Relaxed structures from a DFT study of these cases:
- a 2-atom Ag cluster on monolayer 1T-SnS2
- a single Ag adatom on monolayer 1T-SnS2
- a 3-atom Ag cluster on monolayer 1T-SnS2
- a 4-atom Ag cluster on monolayer 1T-SnS2
- a 5-atom Ag cluster on monolayer 1T-SnS2
- a 6-atom Ag cluster on monolayer 1T-SnS2

They can include metastable forms and reference structures, such as a clean host or a free molecule. Learned potentials proposed many of the starting structures, and made any amorphous part.

A slab (AgS32Sn16), relaxed in r2SCAN+rVV10:
49
Lattice="14.6212 0 0 7.3106 12.6623 0 0 0 21.4" pbc="T T F"
S 3.66 2.104 2.013
S 7.316 2.121 1.995
S 10.961 2.115 1.998
S 14.618 2.109 2.013
S 5.486 5.278 2.002
S 9.135 5.296 1.978
S 12.798 5.278 2.003
S 16.445 5.283 2.013
S 7.326 8.428 1.978
S 10.951 8.433 1.977
S 14.609 8.436 1.998
S 18.289 8.441 1.995
S 9.143 11.61 2.003
S 12.783 11.599 1.997
S 16.456 11.611 1.992
S 20.106 11.6 1.998
Sn 7.289 0.013 3.421
Sn 10.988 0.013 3.424
Sn 9.137 3.222 3.438
Sn 5.532 9.467 3.437
Sn 12.745 9.469 3.437
Sn 16.449 9.472 3.421
Sn 0.007 0.001 3.479
Sn 3.648 0.001 3.479
Sn 1.828 3.166 3.481
Sn 5.479 3.171 3.479
Sn 12.798 3.171 3.479
Sn 3.658 6.325 3.479
Sn 7.309 6.33 3.466
Sn 10.967 6.33 3.467
Sn 14.619 6.324 3.479
Sn 9.138 9.498 3.467
S 5.493 1.044 4.939
S 9.143 1.043 4.945
S 12.775 1.044 4.94
S 7.317 4.23 4.94
S 10.959 4.224 4.94
S 5.494 7.387 4.94
S 9.133 7.383 4.933
S 12.791 7.386 4.939
S 16.444 7.401 4.939
S 7.31 10.545 4.94
S 10.964 10.55 4.939
S 14.629 10.556 4.944
S 18.269 10.562 4.945
S 1.831 1.052 4.953
S 3.656 4.221 4.954
S 14.62 4.225 4.953
Ag 16.445 11.605 6.383

A slab (AgS32Sn16), relaxed in PBEsol:
49
Lattice="14.5828 0 0 7.2914 12.629 0 0 0 21.3437" pbc="T T F"
S 3.65 2.097 1.991
S 7.297 2.114 1.982
S 10.933 2.109 1.984
S 14.579 2.103 1.99
S 5.472 5.264 1.983
S 9.111 5.284 1.957
S 12.766 5.264 1.984
S 16.401 5.27 1.991
S 7.308 8.405 1.957
S 10.92 8.41 1.956
S 14.572 8.415 1.983
S 18.239 8.42 1.982
S 9.119 11.581 1.984
S 12.751 11.57 1.983
S 16.411 11.58 1.984
S 20.053 11.57 1.984
Sn 7.269 0.013 3.418
Sn 10.96 0.013 3.42
Sn 9.114 3.218 3.43
Sn 5.521 9.441 3.43
Sn 12.707 9.441 3.43
Sn 16.405 9.446 3.419
Sn 0.008 0.003 3.469
Sn 3.638 0.003 3.469
Sn 1.823 3.157 3.469
Sn 5.462 3.162 3.468
Sn 12.767 3.163 3.469
Sn 3.647 6.306 3.468
Sn 7.29 6.314 3.454
Sn 10.938 6.313 3.454
Sn 14.581 6.306 3.469
Sn 9.114 9.473 3.454
S 5.474 1.044 4.938
S 9.119 1.039 4.949
S 12.746 1.044 4.938
S 7.293 4.221 4.937
S 10.935 4.216 4.938
S 5.479 7.362 4.937
S 9.11 7.364 4.926
S 12.757 7.362 4.937
S 16.401 7.375 4.938
S 7.296 10.519 4.938
S 10.931 10.523 4.937
S 18.219 10.535 4.95
S 1.827 1.049 4.951
S 3.647 4.21 4.951
S 14.582 4.215 4.951
S 14.591 10.529 4.95
Ag 16.403 11.575 6.31

A slab (AgS32Sn16), relaxed in rev-vdW-DF2:
49
Lattice="14.7316 0 0 7.3658 12.7579 0 0 0 21.5616" pbc="T T F"
S 3.687 2.12 2.018
S 7.37 2.134 2.004
S 11.046 2.13 2.006
S 14.728 2.124 2.018
S 5.527 5.317 2.009
S 9.204 5.338 1.981
S 12.897 5.317 2.01
S 16.569 5.323 2.018
S 7.383 8.491 1.981
S 11.032 8.495 1.98
S 14.723 8.499 2.006
S 18.423 8.505 2.004
S 9.212 11.7 2.01
S 12.881 11.69 2.006
S 16.579 11.698 2.004
S 20.258 11.691 2.006
Sn 0.008 0.003 3.506
Sn 3.675 0.003 3.506
Sn 7.345 0.012 3.453
Sn 11.069 0.012 3.454
Sn 1.842 3.189 3.509
Sn 5.518 3.195 3.505
Sn 12.896 3.195 3.506
Sn 9.207 3.251 3.459
Sn 3.684 6.371 3.506
Sn 7.364 6.378 3.489
Sn 11.05 6.378 3.49
Sn 14.73 6.371 3.506
Sn 5.578 9.537 3.459
Sn 12.837 9.538 3.459
Sn 16.573 9.545 3.453
Sn 9.207 9.57 3.49
S 9.212 1.047 4.993
S 1.845 1.058 5
S 5.532 1.054 4.985
S 12.874 1.054 4.986
S 3.685 4.254 5.001
S 7.369 4.263 4.983
S 11.044 4.259 4.984
S 14.729 4.258 5
S 5.535 7.44 4.983
S 9.202 7.439 4.973
S 12.886 7.44 4.983
S 16.568 7.453 4.985
S 7.369 10.625 4.984
S 11.045 10.63 4.983
S 14.743 10.638 4.994
S 18.403 10.644 4.993
Ag 16.571 11.693 6.424

A slab (Ag2S32Sn16), relaxed in r2SCAN+rVV10:
50
Lattice="14.6212 0 0 7.3106 12.6623 0 0 0 21.4" pbc="T T F"
S 3.657 2.126 1.99
S 10.966 2.127 2.004
S 7.308 2.181 1.971
S 14.624 2.174 1.967
S 5.491 5.281 2.029
S 9.13 5.269 2.002
S 12.797 5.272 2.005
S 16.442 5.28 2.032
S 7.33 8.431 2
S 14.609 8.427 1.999
S 10.967 8.471 1.986
S 16.479 11.547 1.981
S 20.069 11.546 1.981
S 9.156 11.592 1.98
S 12.775 11.593 1.977
S 18.283 8.46 2.07
Sn 9.111 3.182 3.435
Sn 12.82 3.18 3.43
Sn 18.276 12.643 3.39
Sn 7.335 12.653 3.415
Sn 14.597 12.657 3.404
Sn 3.654 0.016 3.458
Sn 1.831 3.166 3.469
Sn 5.476 3.17 3.47
Sn 3.658 6.324 3.512
Sn 7.317 6.33 3.489
Sn 14.615 6.327 3.49
Sn 10.962 6.384 3.451
Sn 5.533 9.474 3.477
Sn 9.144 9.5 3.469
Sn 12.789 9.5 3.469
Sn 16.402 9.472 3.471
S 9.116 1.04 4.941
S 1.851 1.07 4.926
S 5.464 1.071 4.918
S 7.319 4.209 4.947
S 10.967 4.188 4.945
S 14.603 4.208 4.947
S 9.136 7.411 4.945
S 12.799 7.405 4.944
S 7.322 10.524 4.936
S 14.613 10.532 4.927
S 10.964 10.56 4.926
S 12.813 1.05 4.952
S 3.653 4.202 4.955
S 5.505 7.397 4.966
S 16.428 7.395 4.963
S 18.269 10.54 4.957
Ag 10.96 2.24 6.558
Ag 18.322 12.255 6.786

A slab (Ag2S32Sn16), relaxed in r2SCAN+rVV10:
50
Lattice="14.6212 0 0 7.3106 12.6623 0 0 0 21.4" pbc="T T F"
S 3.635 2.107 1.993
S 10.983 2.109 2.01
S 14.621 2.119 1.996
S 7.273 2.173 1.976
S 12.847 5.24 1.977
S 9.071 5.274 1.979
S 16.443 5.271 2.032
S 14.639 8.43 1.991
S 18.281 8.443 2.031
S 7.313 8.46 1.998
S 10.962 8.465 1.976
S 9.167 11.591 1.978
S 12.768 11.596 1.971
S 16.514 11.57 1.971
S 20.085 11.599 1.994
S 5.503 5.272 2.066
Sn 9.118 3.175 3.384
Sn 12.832 3.174 3.436
Sn 10.969 6.366 3.417
Sn 7.361 12.628 3.439
Sn 14.6 12.644 3.405
Sn 18.275 12.625 3.435
Sn 5.436 3.136 3.466
Sn 16.444 3.162 3.485
Sn 14.621 6.335 3.48
Sn 18.27 6.335 3.518
Sn 7.314 6.384 3.476
Sn 9.143 9.502 3.465
Sn 12.812 9.489 3.455
Sn 16.448 9.491 3.471
Sn 20.104 9.5 3.488
Sn 10.967 12.659 3.466
S 1.848 1.05 4.94
S 5.454 1.065 4.928
S 9.12 1.051 4.946
S 12.777 1.068 4.947
S 9.114 7.414 4.938
S 12.82 7.408 4.933
S 7.332 10.535 4.941
S 10.972 10.545 4.922
S 14.625 10.526 4.923
S 3.653 4.191 4.965
S 7.297 4.224 4.957
S 10.969 4.244 4.968
S 14.601 4.205 4.955
S 5.506 7.406 4.97
S 16.429 7.399 4.96
S 18.271 10.566 4.95
Ag 11.045 1.958 6.541
Ag 8.966 3.622 6.718

A slab (Ag2S32Sn16, net moment 0.8 μB), relaxed in r2SCAN+rVV10:
50
Lattice="14.6212 0 0 7.3106 12.6623 0 0 0 21.4" pbc="T T F"
S 3.634 2.1 1.998
S 7.29 2.119 1.985
S 10.97 2.105 1.973
S 14.635 2.091 1.997
S 5.495 5.276 2.049
S 9.114 5.291 1.989
S 12.816 5.285 1.972
S 16.459 5.272 2.019
S 14.624 8.435 1.996
S 18.289 8.432 2.022
S 7.306 8.454 2.008
S 10.967 8.46 1.981
S 9.153 11.6 1.987
S 12.779 11.599 1.98
S 16.456 11.593 1.975
S 20.119 11.605 2.003
Sn 9.127 3.168 3.377
Sn 12.826 3.177 3.408
Sn 10.974 6.374 3.422
Sn 14.592 12.637 3.429
Sn 18.272 12.635 3.416
Sn 5.438 3.138 3.468
Sn 16.448 3.168 3.487
Sn 14.629 6.336 3.474
Sn 18.274 6.331 3.507
Sn 7.312 6.373 3.482
Sn 9.142 9.502 3.479
Sn 12.802 9.493 3.466
Sn 16.448 9.488 3.473
Sn 20.101 9.496 3.491
Sn 7.356 12.633 3.454
Sn 10.964 12.655 3.474
S 5.478 1.043 4.939
S 1.827 1.052 4.947
S 9.131 1.058 4.927
S 12.765 1.066 4.941
S 10.964 4.243 4.932
S 14.61 4.216 4.941
S 9.145 7.388 4.946
S 12.796 7.393 4.933
S 10.976 10.55 4.94
S 14.616 10.551 4.935
S 18.274 10.574 4.942
S 3.647 4.21 4.968
S 7.32 4.222 4.957
S 5.489 7.395 4.971
S 16.443 7.387 4.96
S 7.31 10.556 4.952
Ag 11.046 2.011 6.545
Ag 8.979 3.712 6.784

A slab (Ag2S32Sn16, net moment 0.8 μB), relaxed in r2SCAN+rVV10:
50
Lattice="14.6212 0 0 7.3106 12.6623 0 0 0 21.4" pbc="T T F"
S 3.654 2.118 1.998
S 7.298 2.127 1.974
S 10.964 2.122 1.972
S 14.636 2.127 1.973
S 5.48 5.288 2.02
S 9.146 5.289 1.999
S 12.784 5.291 1.998
S 16.451 5.287 2.02
S 7.323 8.433 2.003
S 14.606 8.432 2.002
S 10.966 8.461 1.987
S 18.278 8.455 2.048
S 9.15 11.602 1.985
S 12.781 11.601 1.985
S 16.445 11.581 1.985
S 20.107 11.579 1.986
Sn 9.112 3.178 3.414
Sn 12.819 3.179 3.412
Sn 10.966 6.385 3.449
Sn 7.345 12.65 3.428
Sn 14.588 12.651 3.429
Sn 18.276 12.651 3.378
Sn 3.655 0.01 3.469
Sn 1.835 3.169 3.473
Sn 5.475 3.169 3.473
Sn 3.655 6.33 3.506
Sn 7.31 6.329 3.487
Sn 14.621 6.329 3.486
Sn 5.526 9.476 3.475
Sn 9.144 9.499 3.477
Sn 12.787 9.5 3.476
Sn 16.405 9.475 3.474
S 9.13 1.047 4.934
S 12.805 1.045 4.935
S 1.829 1.055 4.935
S 5.482 1.053 4.935
S 7.327 4.207 4.94
S 10.964 4.191 4.937
S 14.607 4.208 4.939
S 9.145 7.386 4.948
S 12.787 7.387 4.947
S 7.319 10.554 4.943
S 10.967 10.557 4.942
S 14.61 10.554 4.942
S 3.654 4.215 4.959
S 5.495 7.387 4.968
S 16.436 7.386 4.967
S 18.278 10.551 4.957
Ag 10.963 2.246 6.549
Ag 18.328 12.251 6.802

A slab (Ag2S32Sn16), relaxed in r2SCAN+rVV10:
50
Lattice="14.6212 0 0 7.3106 12.6623 0 0 0 21.4" pbc="T T F"
S 3.66 2.108 1.988
S 7.303 2.107 1.984
S 10.99 2.104 2.004
S 14.597 2.103 2
S 5.486 5.282 1.994
S 9.14 5.297 1.99
S 12.797 5.271 2.02
S 16.45 5.3 1.99
S 7.316 8.441 2.007
S 10.956 8.43 1.993
S 14.634 8.431 1.997
S 18.276 8.442 2.009
S 9.138 11.608 1.999
S 12.794 11.621 1.984
S 16.456 11.608 2
S 20.107 11.613 2.013
Sn 1.839 3.158 3.448
Sn 9.121 3.156 3.439
Sn 12.792 9.521 3.439
Sn 3.651 0 3.461
Sn 7.313 -0.001 3.461
Sn 12.796 3.15 3.475
Sn 5.481 3.17 3.459
Sn 3.658 6.332 3.469
Sn 7.307 6.333 3.466
Sn 10.951 6.337 3.451
Sn 14.638 6.334 3.456
Sn 5.484 9.497 3.479
Sn 9.136 9.498 3.469
Sn 16.451 9.498 3.471
Sn 7.311 12.66 3.476
Sn 18.277 12.659 3.475
S 1.832 1.041 4.931
S 9.132 1.047 4.928
S 5.48 1.054 4.92
S 12.79 1.051 4.949
S 3.666 4.224 4.929
S 7.301 4.223 4.924
S 5.482 7.377 4.939
S 9.137 7.382 4.936
S 12.794 7.373 4.95
S 16.445 7.384 4.938
S 7.317 10.553 4.943
S 10.962 10.557 4.926
S 14.622 10.557 4.928
S 18.267 10.554 4.943
S 10.961 4.225 4.955
S 14.625 4.227 4.96
Ag 12.744 5.329 6.599
Ag 13.038 4.835 9.112

A slab (Ag2S32Sn16, net moment 0.8 μB), relaxed in PBEsol:
50
Lattice="14.5828 0 0 7.2914 12.629 0 0 0 21.3437" pbc="T T F"
S 3.62 2.092 1.968
S 7.268 2.122 1.969
S 10.944 2.098 1.969
S 14.595 2.087 1.971
S 5.485 5.263 2.039
S 9.081 5.28 1.977
S 12.788 5.26 1.963
S 16.413 5.261 2.003
S 7.285 8.432 1.984
S 10.939 8.438 1.96
S 14.589 8.412 1.98
S 18.238 8.41 2.006
S 9.133 11.562 1.955
S 12.749 11.567 1.959
S 16.425 11.56 1.962
S 20.057 11.576 1.98
Sn 9.098 3.163 3.373
Sn 12.803 3.161 3.4
Sn 10.944 6.365 3.415
Sn 7.345 12.592 3.428
Sn 14.551 12.603 3.418
Sn 18.226 12.599 3.413
Sn 5.412 3.122 3.451
Sn 16.403 3.158 3.471
Sn 14.59 6.319 3.469
Sn 18.225 6.316 3.499
Sn 7.293 6.367 3.475
Sn 9.118 9.477 3.463
Sn 12.77 9.468 3.454
Sn 16.405 9.463 3.469
Sn 20.048 9.473 3.48
Sn 10.935 12.619 3.453
S 1.824 1.042 4.934
S 5.451 1.039 4.932
S 9.109 1.055 4.949
S 12.744 1.056 4.94
S 14.577 4.203 4.941
S 9.116 7.378 4.947
S 12.767 7.377 4.936
S 7.296 10.53 4.945
S 10.946 10.525 4.933
S 14.577 10.521 4.934
S 18.229 10.545 4.945
S 3.634 4.195 4.962
S 7.274 4.223 4.96
S 10.949 4.237 4.962
S 5.474 7.379 4.971
S 16.399 7.366 4.963
Ag 11.004 2.019 6.409
Ag 8.986 3.773 6.648

A slab (Ag2S32Sn16, net moment 0.6 μB), relaxed in rev-vdW-DF2:
50
Lattice="14.7316 0 0 7.3658 12.7579 0 0 0 21.5616" pbc="T T F"
S 3.655 2.111 1.999
S 7.343 2.149 1.982
S 11.051 2.113 1.983
S 14.745 2.113 1.998
S 9.164 5.332 1.991
S 12.929 5.319 1.975
S 16.581 5.316 2.033
S 7.358 8.517 2.013
S 11.052 8.528 1.985
S 14.735 8.493 2.006
S 18.427 8.491 2.035
S 9.229 11.687 1.99
S 12.87 11.685 1.984
S 16.601 11.672 1.979
S 20.258 11.691 2.007
S 5.54 5.325 2.065
Sn 9.194 3.193 3.402
Sn 12.925 3.197 3.43
Sn 11.055 6.423 3.443
Sn 14.704 12.733 3.445
Sn 18.411 12.729 3.443
Sn 5.473 3.157 3.486
Sn 16.57 3.191 3.513
Sn 7.369 6.428 3.509
Sn 14.738 6.382 3.504
Sn 18.412 6.379 3.544
Sn 9.211 9.574 3.503
Sn 12.901 9.565 3.492
Sn 16.573 9.559 3.503
Sn 20.253 9.569 3.52
Sn 7.415 12.725 3.473
Sn 11.048 12.75 3.496
S 1.85 1.058 4.989
S 5.509 1.051 4.978
S 9.206 1.06 4.981
S 12.854 1.074 4.985
S 3.673 4.235 5.016
S 14.721 4.249 4.988
S 7.369 4.26 5.004
S 11.052 4.276 4.995
S 16.56 7.441 5.011
S 5.539 7.451 5.022
S 9.204 7.451 4.989
S 12.902 7.451 4.981
S 7.367 10.632 4.999
S 11.06 10.636 4.981
S 14.726 10.627 4.981
S 18.414 10.658 4.991
Ag 11.122 2.034 6.568
Ag 9.052 3.788 6.813

A slab (Ag2S32Sn16), relaxed in PBEsol:
50
Lattice="14.5828 0 0 7.2914 12.629 0 0 0 21.3437" pbc="T T F"
S 3.652 2.101 1.984
S 7.282 2.1 1.982
S 10.949 2.098 1.981
S 14.567 2.095 1.979
S 5.468 5.262 1.983
S 9.109 5.271 1.967
S 12.764 5.254 1.976
S 16.409 5.279 1.97
S 7.292 8.417 1.982
S 10.932 8.419 1.972
S 14.589 8.416 1.979
S 18.224 8.418 1.985
S 9.116 11.578 1.986
S 12.759 11.594 1.981
S 16.405 11.577 1.99
S 20.049 11.58 1.99
Sn 9.097 3.147 3.445
Sn 12.761 3.141 3.445
Sn 1.836 3.15 3.447
Sn 10.922 6.318 3.417
Sn 14.599 6.317 3.43
Sn 12.761 9.499 3.441
Sn 3.642 0.001 3.466
Sn 7.294 0.001 3.467
Sn 5.468 3.162 3.464
Sn 3.648 6.316 3.458
Sn 7.29 6.316 3.456
Sn 5.468 9.472 3.461
Sn 9.11 9.473 3.456
Sn 16.409 9.473 3.462
Sn 7.291 12.626 3.462
Sn 18.228 12.627 3.466
S 1.823 1.04 4.937
S 9.114 1.043 4.941
S 5.468 1.054 4.937
S 12.761 1.054 4.939
S 3.657 4.218 4.936
S 7.286 4.217 4.935
S 10.95 4.225 4.95
S 12.757 7.339 4.94
S 5.471 7.362 4.933
S 9.123 7.364 4.924
S 16.4 7.364 4.931
S 7.296 10.525 4.936
S 10.932 10.523 4.932
S 14.588 10.527 4.937
S 18.224 10.527 4.94
S 14.574 4.219 4.953
Ag 12.73 5.316 6.504
Ag 12.949 4.827 9.027

A slab (Ag2S32Sn16), relaxed in rev-vdW-DF2:
50
Lattice="14.7316 0 0 7.3658 12.7579 0 0 0 21.5616" pbc="T T F"
S 3.69 2.123 2.004
S 7.357 2.122 2.004
S 11.065 2.117 2.007
S 14.711 2.114 2.003
S 5.524 5.317 2.006
S 9.2 5.331 1.989
S 12.893 5.305 2.005
S 16.579 5.336 1.991
S 7.368 8.505 2.013
S 11.041 8.504 1.995
S 14.739 8.502 2.001
S 18.411 8.505 2.015
S 9.207 11.695 2.01
S 12.89 11.716 1.998
S 16.573 11.694 2.013
S 20.255 11.697 2.019
Sn 3.678 0.002 3.499
Sn 7.37 0.002 3.5
Sn 1.854 3.182 3.477
Sn 5.523 3.196 3.498
Sn 9.192 3.18 3.476
Sn 12.892 3.172 3.487
Sn 3.686 6.38 3.495
Sn 7.363 6.38 3.493
Sn 11.032 6.381 3.453
Sn 14.749 6.38 3.462
Sn 5.524 9.569 3.503
Sn 9.204 9.57 3.496
Sn 12.89 9.602 3.464
Sn 16.576 9.57 3.5
Sn 7.367 12.755 3.501
Sn 18.414 12.755 3.503
S 1.843 1.05 4.985
S 5.524 1.065 4.979
S 9.205 1.052 4.985
S 12.89 1.063 4.989
S 3.693 4.26 4.981
S 7.359 4.259 4.979
S 11.055 4.265 4.994
S 14.73 4.261 4.997
S 5.525 7.436 4.984
S 9.218 7.437 4.974
S 12.888 7.417 4.979
S 16.564 7.438 4.979
S 7.373 10.633 4.988
S 11.047 10.632 4.977
S 14.733 10.633 4.979
S 18.408 10.633 4.99
Ag 12.87 5.42 6.633
Ag 13.108 4.622 9.111

A slab (Ag3S32Sn16), relaxed in r2SCAN+rVV10:
51
Lattice="14.6212 0 0 7.3106 12.6623 0 0 0 21.4" pbc="T T F"
S 3.656 2.106 1.994
S 7.321 2.106 1.956
S 10.957 2.105 1.959
S 14.617 2.108 1.998
S 5.491 5.275 1.991
S 9.14 5.284 1.998
S 12.791 5.274 1.998
S 7.322 8.449 2.027
S 10.956 8.449 2.028
S 14.619 8.445 1.995
S 18.279 8.449 1.993
S 9.139 11.595 2.028
S 12.785 11.602 1.998
S 16.45 11.617 1.957
S 20.111 11.604 1.999
S 16.447 5.275 2.052
Sn 7.31 0 3.449
Sn 5.529 3.14 3.41
Sn 12.746 3.138 3.417
Sn 3.692 6.352 3.449
Sn 16.449 9.549 3.413
Sn 10.966 -0.001 3.452
Sn 1.827 3.124 3.453
Sn 9.138 3.167 3.45
Sn 7.321 6.331 3.481
Sn 10.956 6.331 3.485
Sn 14.585 6.352 3.455
Sn 5.488 9.506 3.483
Sn 9.138 9.497 3.504
Sn 12.788 9.505 3.484
Sn 7.306 12.653 3.485
Sn 10.971 12.653 3.484
S 5.496 1.072 4.925
S 9.138 1.056 4.915
S 12.778 1.071 4.93
S 3.719 4.183 4.922
S 7.303 4.202 4.925
S 10.971 4.2 4.929
S 14.561 4.185 4.927
S 16.449 7.459 4.925
S 14.641 10.556 4.926
S 18.256 10.555 4.927
S 1.828 1.064 4.965
S 5.476 7.382 4.962
S 9.136 7.387 4.968
S 12.801 7.383 4.965
S 7.311 10.549 4.968
S 10.965 10.551 4.968
Ag 3.2 4.534 7.346
Ag 15.166 4.52 7.323
Ag 16.484 6.825 7.348

A slab (Ag3S32Sn16), relaxed in r2SCAN+rVV10:
51
Lattice="14.6212 0 0 7.3106 12.6623 0 0 0 21.4" pbc="T T F"
S 3.645 2.099 1.936
S 7.344 2.115 1.976
S 10.985 2.103 2.022
S 14.607 2.089 2.018
S 5.512 5.303 1.975
S 12.776 5.263 2.022
S 16.429 5.293 1.957
S 10.944 8.434 2.024
S 14.616 8.44 1.988
S 7.319 8.46 2.021
S 18.284 8.463 1.979
S 9.121 11.607 2.019
S 12.793 11.589 1.963
S 16.477 11.598 1.98
S 20.102 11.606 2.011
S 9.109 5.264 2.065
Sn 5.479 3.163 3.342
Sn 16.435 3.185 3.4
Sn 18.266 6.364 3.413
Sn 10.975 12.641 3.402
Sn 14.649 12.633 3.413
Sn 9.172 3.136 3.496
Sn 12.795 3.169 3.505
Sn 10.963 6.33 3.51
Sn 14.613 6.336 3.459
Sn 7.301 6.376 3.491
Sn 9.142 9.498 3.507
Sn 12.792 9.487 3.468
Sn 16.444 9.491 3.456
Sn 20.101 9.503 3.488
Sn 21.899 12.643 3.495
Sn 18.282 12.653 3.486
S 9.131 1.032 4.947
S 5.481 1.064 4.877
S 3.661 4.221 4.876
S 14.643 4.227 4.933
S 5.464 7.383 4.946
S 16.449 7.386 4.918
S 18.263 10.548 4.946
S 10.975 10.579 4.937
S 14.625 10.554 4.923
S 1.907 1.097 4.957
S 12.788 1.059 4.974
S 7.258 4.196 4.954
S 10.967 4.212 4.982
S 9.126 7.392 4.981
S 12.802 7.387 4.954
S 7.313 10.552 4.976
Ag 3.598 2.04 6.623
Ag 5.912 3.484 6.931
Ag 4.515 2.729 9.014

A slab (Ag3S32Sn16), relaxed in r2SCAN+rVV10:
51
Lattice="14.6212 0 0 7.3106 12.6623 0 0 0 21.4" pbc="T T F"
S 7.332 2.107 1.924
S 3.609 2.119 1.974
S 10.976 2.094 2.014
S 14.61 2.106 2.025
S 5.461 5.309 1.971
S 9.158 5.289 1.961
S 12.814 5.268 2.027
S 10.977 8.441 1.997
S 14.633 8.432 2.025
S 7.301 8.472 1.985
S 18.28 8.462 2.021
S 9.112 11.601 1.985
S 12.786 11.578 1.958
S 16.476 11.609 2.01
S 20.111 11.601 2.013
S 16.473 5.255 2.067
Sn 5.487 3.164 3.333
Sn 9.152 3.184 3.394
Sn 7.321 6.367 3.415
Sn 10.94 12.636 3.415
Sn 14.612 12.642 3.388
Sn 16.415 3.135 3.495
Sn 12.791 3.169 3.507
Sn 10.976 6.335 3.47
Sn 14.624 6.329 3.518
Sn 18.285 6.376 3.49
Sn 5.487 9.504 3.49
Sn 9.144 9.493 3.467
Sn 12.794 9.487 3.468
Sn 16.444 9.497 3.502
Sn 18.311 12.643 3.487
Sn 7.306 12.655 3.493
S 5.484 1.062 4.872
S 9.061 1.103 4.944
S 3.695 4.192 4.95
S 7.308 4.21 4.872
S 10.932 4.215 4.935
S 5.502 7.389 4.946
S 9.133 7.381 4.928
S 10.971 10.554 4.927
S 14.604 10.575 4.931
S 1.839 1.043 4.95
S 12.79 1.054 4.975
S 14.629 4.205 4.985
S 12.785 7.396 4.961
S 16.459 7.39 4.983
S 7.313 10.544 4.952
S 18.278 10.549 4.97
Ag 7.376 2.072 6.614
Ag 4.993 3.393 6.921
Ag 6.384 2.623 9.008

A slab (Ag3S32Sn16), relaxed in PBEsol:
51
Lattice="14.5828 0 0 7.2914 12.629 0 0 0 21.3437" pbc="T T F"
S 7.299 2.101 1.926
S 10.929 2.101 1.927
S 16.406 11.585 1.926
S 3.641 2.109 1.987
S 14.586 2.111 1.989
S 5.464 5.265 1.988
S 9.114 5.271 1.969
S 12.766 5.261 1.99
S 7.3 8.425 2.005
S 10.928 8.425 2.003
S 14.584 8.414 1.988
S 18.228 8.414 1.989
S 9.114 11.566 2.003
S 12.752 11.572 1.967
S 20.059 11.572 1.97
S 16.406 5.262 2.073
Sn 7.291 -0.001 3.427
Sn 10.937 -0.001 3.427
Sn 5.521 3.128 3.402
Sn 12.706 3.126 3.406
Sn 9.114 3.158 3.427
Sn 16.406 9.532 3.403
Sn 1.823 3.112 3.472
Sn 3.686 6.337 3.473
Sn 7.304 6.315 3.469
Sn 10.925 6.315 3.469
Sn 14.543 6.338 3.472
Sn 5.475 9.482 3.47
Sn 9.114 9.472 3.483
Sn 12.753 9.483 3.468
Sn 7.285 12.618 3.469
Sn 10.943 12.618 3.467
S 5.486 1.064 4.918
S 9.114 1.052 4.9
S 12.741 1.063 4.92
S 3.727 4.162 4.944
S 7.29 4.188 4.919
S 10.937 4.188 4.92
S 14.505 4.165 4.944
S 16.405 7.461 4.945
S 14.602 10.534 4.919
S 18.209 10.535 4.92
S 1.824 1.044 4.965
S 5.476 7.371 4.967
S 9.114 7.372 4.959
S 12.753 7.372 4.965
S 7.295 10.522 4.959
S 10.933 10.522 4.958
Ag 3.183 4.522 7.301
Ag 15.124 4.51 7.274
Ag 16.436 6.804 7.3

A slab (Ag3S32Sn16), relaxed in rev-vdW-DF2:
51
Lattice="14.7316 0 0 7.3658 12.7579 0 0 0 21.5616" pbc="T T F"
S 3.685 2.124 2.002
S 7.374 2.123 1.96
S 11.041 2.121 1.963
S 14.727 2.125 2.005
S 5.528 5.316 2.002
S 9.207 5.325 2.003
S 12.888 5.312 2.006
S 7.378 8.513 2.034
S 11.036 8.512 2.033
S 14.732 8.508 2.002
S 18.415 8.509 2.004
S 9.207 11.68 2.033
S 12.881 11.69 2.001
S 16.574 11.703 1.962
S 20.264 11.69 2.003
S 16.574 5.317 2.064
Sn 5.573 3.161 3.436
Sn 12.839 3.16 3.442
Sn 16.573 9.625 3.439
Sn 7.364 0 3.471
Sn 11.049 -0.001 3.475
Sn 1.842 3.144 3.481
Sn 9.207 3.191 3.474
Sn 3.722 6.401 3.481
Sn 7.377 6.38 3.51
Sn 11.038 6.38 3.51
Sn 14.693 6.402 3.482
Sn 5.53 9.578 3.51
Sn 9.207 9.569 3.53
Sn 12.884 9.578 3.508
Sn 7.361 12.748 3.51
Sn 11.053 12.748 3.509
S 1.842 1.068 5.009
S 5.54 1.079 4.969
S 9.206 1.063 4.959
S 12.875 1.078 4.972
S 3.752 4.213 4.973
S 7.359 4.231 4.971
S 11.054 4.232 4.972
S 14.668 4.215 4.976
S 5.52 7.439 5.011
S 9.207 7.445 5.013
S 12.894 7.44 5.01
S 16.574 7.52 4.975
S 7.368 10.63 5.013
S 11.047 10.63 5.012
S 14.751 10.638 4.969
S 18.393 10.636 4.972
Ag 3.225 4.562 7.404
Ag 15.273 4.552 7.379
Ag 16.607 6.881 7.404
